Calculated properties

When C2 Cr1 N4 Nb4 V1 (Cm) (-1.5% biaxial strain in the (100) plane) is calculated with PBEsol, the density of states N(E) averaged over approximately E_F ± 0.4 eV is 0.372 states/eV per atom, the E_strained − E_unstrained is 10.27 meV per atom and the half-trace of the in-plane stress tensor (compression negative) is -11.33 GPa.